First-principles data

With r2SCAN0, we obtain for BaIn2S2Se2 in Cccm a computed smallest direct gap of 3.996 eV.
Calculations on Au6MgAl in Fm-3m with EAM (force field) yield a longitudinal speed of sound in a polycrystal of 3.417 km/s, a transverse speed of sound in a polycrystal of 1.337 km/s and an elastic Debye temperature of 174.6 K.